First-principles data

According to transition-state theory with Eckart tunneling on PBE0-D3(BJ)//ωB97X-D3(BJ), the gas-phase protolysis HfCl4 + HN(CH3)2 → Hf(N(CH3)2)Cl3 + HCl (remark: the same calculation in ωB97M-V missed its lab check on rates) has a common logarithm of the high-pressure limiting rate coefficient in cm³ molecule⁻¹ s⁻¹ at 100 °C of -21.3, a common logarithm of the high-pressure limiting rate coefficient in cm³ molecule⁻¹ s⁻¹ at 200 °C of -19.7, a common logarithm of the high-pressure limiting rate coefficient in cm³ molecule⁻¹ s⁻¹ at 300 °C of -18.6 and a common logarithm of the high-pressure limiting rate coefficient in cm³ molecule⁻¹ s⁻¹ at 400 °C of -17.8. At the r²SCAN+rVV10 level, the etch step (*O)2SiF2 + FNO(g) → (*O)SiF3 + *ONO (FNO breaking the Si-O back bond; once the site has reacted with 1 HF) on a-SiO2 with 4.1 F atoms/nm² (at the Si that starts bonded to F at 1.56, F at 1.57, O at 1.60 and O at 1.60 Å, whose 1.60 Å bond breaks, 1.45 nm² cell) (remark: one patch of a glass that a learned potential made; one site of one small amorphous model; the surface is metastable, as it has a lower form) shows a change in outward dipole moment per cell from the initial surface to the adsorbed products of 0.16 e Å. According to r²SCAN+rVV10 with HSE06 band edges + a polaron self-interaction correction, a hafnium-for-cadmium substitution in CdTe has a no-phonon line energy for hole trapping by the defect in charge state +1 of 1.19 eV, a lattice relaxation energy for hole capture by the +1 charge state of 0.17 eV, an average phonon energy ⟨ħω⟩ for hole trapping at a defect of charge +1 of 16 meV, a lower-bound estimate of the Huang–Rhys parameter S for hole trapping in charge state +1 of 10.6, a classical barrier for nonradiative hole capture in charge state +1 of 1.50 eV and a photoluminescence linewidth at 300 K for recombination of a valence-band hole with the defect in charge state +1 of 0.23 eV. At the HSE06-D3(BJ) on r²SCAN+rVV10 geometries level, a bilayer of α-In2Se3-type In2S3 (fourfold side up) on α-In2Se3-type In2S3 (fourfold side down) in AbBcA BaCcB stacking (under a vertical pressure of 1 GPa, sites lettered from the bottom, anions in capitals) (remark: not checked against measurements; a layer's own planes slip at some shifts, so it may keep its form only by symmetry) shows an electrostatic potential offset between vacuum plateaus (top minus bottom) of -8.9 mV. According to transition-state theory with Eckart tunneling on PW6B95-D3(BJ)//ωB97X-D3(BJ), the oxidative addition Rh(CH2CHCH2)(CO)2(g) + H2S(g) → RhH(CH2CHCH2)(SH)(CO)2(g) (remark: the same calculation in ωB97M-V missed its lab check on rates; may be far slower at low pressure) has a common logarithm of the high-pressure limiting rate coefficient in cm³ molecule⁻¹ s⁻¹ at 100 °C of -23.7, a common logarithm of the high-pressure limiting rate coefficient in cm³ molecule⁻¹ s⁻¹ at 200 °C of -21.6, a common logarithm of the high-pressure limiting rate coefficient in cm³ molecule⁻¹ s⁻¹ at 300 °C of -20.1 and a common logarithm of the high-pressure limiting rate coefficient in cm³ molecule⁻¹ s⁻¹ at 400 °C of -19.1. At the r²SCAN on r²SCAN+rVV10 geometries level, a Hf atom (bonded to 4 N, and to O of the surface) of intact adsorbed Hf(NEtMe)4 on silicon (100) surface (2×1) whose dimers each carry one hydrogen atom and one OH group, with all the groups on the same side of the row (coverage 0.42 per nm²) (remark: the surface is metastable, as it has a lower form; at best metastable, as a reacted form is lower) shows a ground-state partial charge on Hf from Bader analysis of 2.37 e, a QTAIM charge of Hf in the presence of the core hole, including the hole's charge of 2.36 e and an increase in the adsorbate's Bader electron population with the core hole (an overestimate of the charge transfer) of 0.14. At the TASK on r²SCAN+rVV10 geometries level, a metal-ferroelectric-metal stack of (001)-oriented Pca2_1 HfO2 and Si-terminated MoSi2(001) at zero bias (8 cation planes thick, tetragonal MoSi2 strained to fit the film, abrupt single-domain model, polarization counted from cubic fluorite) (remark: not checked against measurements) shows an out-of-plane electric field Ez inside the film (negative if antiparallel to P) of 6.0 MV/cm. At the one-shot HSE06 on r²SCAN+rVV10 orbitals and geometries level, a substrate-free HfO2 film 6 cation layers thick, cut parallel to the (001) plane of the monoclinic P21/c crystal (2×1 cell, bare, doped with 1 Be for Hf and 1 O vacancy per 53 Å² cell, dopants in the second cation layer) (remark: the same calculation in r2SCAN+rVV10 missed its lab check; the doped film is only metastable with the dopants in the middle) shows a segregation energy per Be atom from the film center, negative if favored of -0.889 eV per Be. According to optB88-vdW//rev-vdW-DF2, adsorbed Rh(C2H4) on RhAl(110) (mixed Al/Rh termination, Al precoverage 11.9 nm⁻²) (1.01 nm² cell) (remark: the same calculation in rev-vdW-DF2 missed its lab check on clean surfaces) has an E_f [reference phases: Rh(s), CH4(g), H2(g)] of 0.07 eV and an adsorption energy difference from the bare surface (positive if weaker) of -1.82 eV. According to r2SCAN, Pca2₁ Hf0.5Zr0.5O2 with an uncompensated oxygen-vacancy concentration of 1.56% of the O sublattice ((001) film at 0% biaxial strain, one quasi-random Hf16Zr16O63 cell, uniform polarization reversal with oxygen crossing the cation planes, through Pbcm) (remark: not checked against measurements) has a ΔEsw (switching barrier) of 155.1 meV per formula unit, a relative energy of the reversed state (initial state = 0, dopants not redistributed) of -0.1 meV per formula unit and a spontaneous polarization Ps (half the switched charge along c) of 67.9 μC cm⁻². According to HSE06, Ir on Al's site in wurtzite AlN (P63mc) (charge 0, spin 1, about C3v symmetry, nucleus: Ir with 4 N at 2.06 to 2.07 Å, part of the defect and with the most spin) (remark: transition-metal guests' couplings missed their lab check; much of the isotropic part may be the PAW potential's error; the PAW potential made test molecules' isotropic parts too large; the orbital term is left out, and may be large; the isotropic part lacks core polarization; in a test radical the isotropic part was over 25% off the all-electron value) has a principal ¹⁹³Ir hyperfine coupling constant (smallest in magnitude) of -40.5 MHz, a principal ¹⁹³Ir hyperfine coupling constant (second largest in magnitude) of -40.5 MHz and a largest-magnitude principal value of the ¹⁹³Ir hyperfine tensor of -104 MHz. According to RPBE//rev-vdW-DF2, bond cleavage in HCOOH* to yield CHOH* and O* on Rh(111) with an acetylacetonate adlayer of 1.9 ligands nm⁻² (1.57 nm² cell, acac: acetylacetonate) (remark: the barrier may be too high, as the path starts above the reactants' lowest state; the clean surface's value is doubtful; the clean surface's cell may differ in width) has a difference in gas-referenced transition-state energy between the covered and clean surfaces (covered − clean) of 0.30 eV. According to BEEF-vdW on rev-vdW-DF2 geometries, an ordered monolayer of the phosphonic acid C6H7O3P (R-PO(OH)2 → RPO3H* + ½ H2, R = phenyl) on bare Ni(111) (3.85 molecules per nm², 2 per cell) (remark: not checked against measurements; uncertain by about 0.2 μB) has a FM slab spin moment difference, coated minus uncoated of 0.2 μB per molecule. According to dielectric-dependent range-separated hybrid r²SCAN, substitutional fluorine on the selenium sublattice of an unsupported 2H-WSe2 monolayer at 2% tensile biaxial strain (remark: a charge is only barely stable) has a highest stable charge state of 1 e and a minimum stable charge state of -1 e. According to RPBE on rescaled r²SCAN geometries, a free-standing 1.52 nm diameter [111] nanowire of Ir (Fm-3m) (85 atoms per repeat) (remark: not checked against measurements) has an energy per atom relative to the bulk crystal at 0 K of 0.639 eV per atom and an excess energy normalized by the nominal surface area at 0 K of 2.68 J m-2. At the RPBE + harmonic transition-state theory on rescaled r²SCAN geometries and vibrations level, interstitial sulfur (S(i)) diffusion in IrO2 (P42/mnm) (at rest S takes a site of O and pushes that atom out, in the slowest direction, within the (001) plane) (remark: not checked against measurements; most of the impurity would be trapped at vacancies, so a measured diffusivity would be lower) shows a log10 of the diffusion coefficient in m²/s at 100 °C of -31.9, a log10 of the diffusion coefficient in m²/s at 400 °C of -20.3, a log10 of the diffusion coefficient in m²/s at 800 °C of -14.9, an activation energy for diffusion from the Arrhenius slope at 400 °C of 1.94 eV and a log10 of the diffusion pre-exponential factor D0 (m²/s) at 400 °C of -5.8. According to HSE06 on r²SCAN geometries, an O atom (bonded to 4 Zn; 3.10 Å from the defect) at two interstitial H from a split H2 (charge 0; as one H on metal and a hydroxyl; the metals nearest to either H are Zn at 1.6 Å, Zn at 1.7 Å, In at 2.6 Å, Zn at 2.6 Å and In at 2.6 Å) in amorphous In-Zn oxide (In:Zn = 2:1) (remark: such values missed their lab check; a learned potential made the glass) has a ¹⁷O quadrupolar coupling constant C_Q of 2.63 MHz. According to RPBE on rescaled PBEsol geometries, atomic carbon adsorbed on the (110) surface of NiAl (Pm-3m) (unreconstructed, with the step along [1-11], on the vicinal (5 4 -1) surface with terraces 10.5 Å wide, one C per 9.9 Å of step, with C at the step, bonded to 1 Ni of the step's edge, 1 Ni of the terrace, 1 Al of the step's edge and 1 Al of the terrace) (remark: not checked against measurements) has a relative energy ΔE with respect to the most favorable terrace site of 0.09 eV. According to r²SCAN with HSE06 band edges, an oxygen-for-phosphorus substitution in ordered In0.25Al0.75P (P-43m) (an ordered alloy) (remark: such peaks were too low in GaN; this method missed its lab check on levels) has a free-to-bound emission peak (radiative hole capture, initial q = -1) of 0.80 eV. According to r²SCAN+rVV10//rev-vdW-DF2, the reaction Ti(N(CH3)2)3Cp(g) + 1/3 Si3H8(g) → TiSi(s) + 3 CH3NCH2(g) + 5/2 C2H4(g) + 1/3 H2(g) (remark: this method missed its lab check, putting depositions too far uphill) has a ΔEel for the reaction of 4.45 eV, a reaction Gibbs energy at 200 °C with all gaseous species at partial pressures of 1 bar of 0.87 eV, a reaction Gibbs energy at 300 °C with all gaseous species at partial pressures of 1 bar of 0.18 eV and a reaction Gibbs energy at 400 °C with all gaseous species at partial pressures of 1 bar of -0.51 eV. At the r²SCAN-D4/SMD//B3LYP-D4 with 12 explicit outer waters level, C3H6NO2⁻ binding to [Ce(H2O)8]³⁺ in water (giving [Ce(C3H6NO2)(H2O)7]²⁺ + H2O) (ligand, in any protonation state: L-alaninate) (remark: the same calculation in ωB97M-V/SMD missed its lab check; the method's mean absolute error on like measurements is 2.9 log units; Ce's f orbital was held fixed, which can move it by several kJ/mol) shows a decadic logarithm of the complexation constant at 25 °C of 1.9. At the HSE06 on r²SCAN geometries level, a metal with a share of the trapped electrons at an O vacancy (charge 0) in a-InGaZnO (In:Ga:Zn = 3:1:1) (remark: such values missed their lab check, which had only other elements; a learned potential made the glass; some sites may ionize in a larger cell; some sites aren't minima in HSE06; some sites include a lasting rearrangement of the glass) shows a site-averaged magnitude of C_Q for ¹¹⁵In (39 sites with In in that position) of 242 MHz, a min abs(C_Q) for ¹¹⁵In over 39 sites where that atom is In of 100 MHz, a ¹¹⁵In nuclear quadrupole coupling constant C_Q (absolute value, maximum over 39 indium sites) of 554 MHz, a 1σ scatter of absolute ¹¹⁵In C_Q values over 39 sites occupied by In of 100 MHz, a mean magnitude of the ¹¹⁵In quadrupolar coupling constant C_Q over the 6 sites coordinated by 3 O of 324 MHz and a mean magnitude of the ¹¹⁵In quadrupolar coupling constant C_Q over the 24 sites coordinated by 4 O of 238 MHz. At the rev-vdW-DF2 level, the reaction Ru(Me-amd)* → Ru(CH3NC(CH3)NCH2)* + H* on Al/Ru-terminated RuAl(110) (Me-amd: N,N'-dimethylacetamidinate) shows a carbon-hydrogen distance in the activated complex (bond being broken) of 1.46 Å, an abs(ν_imag) at the TS, rigid slab of 807 cm^-1, a net atomic Bader charges summed over the adsorbate in the transition state of -1.12 e and a zero-point energy correction to the forward activation energy of -0.15 eV. At the r2SCAN level, an O atom (bonded to 1 Ga and 2 Zn; 3.54 Å from the defect) at interstitial H (charge -1; as H on metal; nearest metals Zn at 1.7 Å, Zn at 1.8 Å, Ga at 3.0 Å, Ga at 3.1 Å and Ga at 3.1 Å) in Ga-Zn-O in the amorphous phase (Ga:Zn at. ratio 1:1) (remark: not checked against measurements; a learned potential made the glass; usually not the lowest form at this charge; without the cell's charged background, about 0.2 eV higher per unit of positive charge; with the core hole its sign may differ) shows an initial-state O 1s core-level shift (CLS) from the mean O binding energy in the defect-free film of -0.89 eV and a change in the atom's initial-state O 1s binding energy on introducing the defect of -0.15 eV. At the optB88-vdW//rev-vdW-DF2 level, CH3CH2CH2* → CH3CHCH2* + H* on the Mo/Si-terminated (110) surface of tetragonal MoSi2 (remark: the same calculation in rev-vdW-DF2 missed its lab check) shows an activation energy from the adsorbed reactant of 1.02 eV. According to RPBE on rescaled r²SCAN geometries, one additional F atom incorporated in an amorphous W2C matrix (in one cell, at the highest saddle of the easiest endless path, with nearby atoms W 2.13, W 2.18, W 2.24, C 2.26, C 2.40, W 2.48, W 2.65, W 2.72 Å away, without zero-point energy) (remark: not checked against measurements; for H in metallic glasses such barriers are mostly above the measured ones; a learned potential made the glass) has an Ea for permeation from F2(g) per atom of 1.10 eV. At the r²SCAN+rVV10 level, a SnSSe (Se-Sn-S from the bottom) on SnS2 bilayer with the top layer displaced halfway from the AbC AbC toward the AbC BcA stacking (sites lettered from the bottom, anions in capitals, strained to a common lattice) (remark: not checked against measurements) shows a bilayer energy minus that of the AbC AbC stacking sequence of 19.50 meV per unit cell, an interlayer gap Δz between the interfacial atomic planes of 3.275 Å and an electrostatic potential offset between vacuum plateaus (top minus bottom) of -271.2 mV. According to r2SCAN, GaAs:Sn (F-43m, [Sn] = 1.4×10²¹ cm⁻³, 6.25% of the As sublattice) (periodic array of neutral dopants, at the undoped r2SCAN lattice, no spin-orbit coupling) (remark: the same calculation in HSE06 missed its lab check; the mass is rough, as the band is strongly mixed) has an optical effective mass of holes m*_opt of 0.425 m₀ and an unscreened plasma frequency of 2.11 eV. At the rev-vdW-DF2 level, the reaction Mo(CH3C(CH2)(CH3)N)((CH3)3CN)* → Mo((CH3)3CN)* + CH3C(CH2)(CH3)N* on Si-terminated Mo5Si3(110) (remark: this method puts whole depositions too far uphill) shows a ΔE of reaction with adsorbates at infinite separation of 0.46 eV. At the HISS level, a Si dangling bond (backed by three O) with added O near the interface of SiO2 on Si0.75Ge0.25(110) strained to Si (4.3 Å into the amorphous SiO2 from interface 2) (remark: one site in one model; one charge is only metastable; a lower structure may be missing; the same calculation in HSE06 missed its lab check) shows a thermodynamic charge transition level ε(0/-1) referenced to the Si0.75Ge0.25 valence band maximum of -0.01 eV. At the PW6B95-D3(BJ)//ωB97X-D3(BJ) level, the gas-phase silylation ZnCl2 + Si2Cl6 → Zn(SiCl3)Cl + SiCl4 (remark: not checked against measurements) shows a 298 K reaction enthalpy of -1.4 kJ mol⁻¹. According to r²SCAN+rVV10, perovskite SrZrO3 with 1 Zn substituting for Zr and 1 O vacancy per 8 formula units (lowest arrangement found, stress-free, space group P1) (remark: not checked against measurements) has an O contribution to the valence band maximum of 0.75, a Zn contribution to the valence band maximum of 0.21, an O weight at the conduction band minimum (CBM) of 0.37, a Sr weight at the conduction band minimum (CBM) of 0.26, a Zr weight at the conduction band minimum (CBM) of 0.21 and a Zn weight at the conduction band minimum (CBM) of 0.17.